Computed values

| compound | case | method | remark | defect segregation energy with respect to bulk Al3Sc (negative = bound) [eV] |
|---|---|---|---|---|
| diffusion of the interstitial O along the coincidence interface of Al3Sc(111) with Ti-terminated TiN(111) | 1:4 supercell match, relative rotation 0°, with the strain (-3.4% and -3.4%) applied to TiN | DFT (r2SCAN) | this method missed its lab check; an idealized interface | -0.52 |